First-principles data

HgAlICl4 (C2/m) by r2SCAN+rVV10 -> nearest neighbours (Al–Cl) 2.10 Å, nearest neighbours (Hg–I) 2.68 Å
Sn₂Ga₃CoLa₃ (P6̄2m) by r2SCAN -> nearest neighbours (Co–Ga) 2.75 Å, nearest neighbours (Ga–Ga) 2.75 Å, nearest neighbours (La–Co) 2.82 Å, nearest neighbours (Ga–Sn) 3.08 Å
SnYLa₂ (P4/mmm) by r2SCAN -> nearest neighbours (La–La) 3.43 Å, nearest neighbours (Y–Sn) 3.43 Å
BiAuMg₄ (Pmc2₁) by r2SCAN -> nearest neighbours (Mg–Au) 2.66 Å, nearest neighbours (Mg–Bi) 2.98 Å
Cu₄Ni₃Mn (C2/m) by r2SCAN -> nearest neighbours (Ni–Cu) 2.48 Å, nearest neighbours (Mn–Ni) 2.50 Å
Cu8ZnIn2 (Immm) by r2SCAN -> nearest neighbours (Cu–Zn) 2.49 Å, nearest neighbours (Cu–Cu) 2.50 Å, nearest neighbours (Cu–In) 2.67 Å
VCuS₂ (R3m) by r2SCAN -> nearest neighbours (Cu–S) 2.19 Å, nearest neighbours (V–S) 2.39 Å
CeCmBr6 (Amm2) by r2SCAN+rVV10 -> nearest neighbours (Cm–Br) 2.89 Å, nearest neighbours (Ce–Br) 2.92 Å